Compound; Symmetry; Case; Method; Maximum first-shell Zn–neighbour separation r_max [Å]; Volume change [%]
monoclinic C₆H₁₆ClIN₂Zn; C2/c; at 3 GPa; r2SCAN+D3(BJ); 2.195; -15.10
monoclinic Cd₃Zn₂Te₄Se; Cm; at 6 GPa; HSE06; 2.593; -10.15